Computed values

Calculations on a gain peak (mostly the Si-H stretch of SiH bonded to three Si) in the infrared difference spectrum (after less before, reacting groups only, field normal to the surface, 20 cm-1 line width) of the step SiH2Cl2(g) → SiHCl2* + H* (at two neighbouring top atoms (bare Si and bare Si)) on otherwise H-covered Si(111) (1.2 nm² cell) with r2SCAN+rVV10 (remark: the product may have lower forms) yield a harm. freq. of 2177 1/cm.